{"compound": "Mo(acac)(ads) + O(ads) → Mo(ads) + CH₃C(O)₂CHC(CH₃)O(ads) on Mo(111)", "system": "acac: acetylacetonate", "method": "rev-vdW-DF2", "remark": "this method missed its lab check; the saddle is only one stage's, and another may be higher; DFT didn't follow the whole path", "energy barrier measured from the isolated adsorbed reactants [eV]": 1.72}
{"compound": "reaction Rh(C2H4)2(Cp)* + O* → Rh(C2H4)2* + cyclo[CH(O)CHCHCHCH]* on Rh(111) precovered with 5.1 O per nm²", "system": "1.57 nm² cell", "method": "optB88-vdW//rev-vdW-DF2", "remark": "the same calculation in rev-vdW-DF2 missed its lab check on clean surfaces' barriers; only an estimate, as no saddle converged", "energy barrier measured from the isolated adsorbed reactants [eV]": 1.45}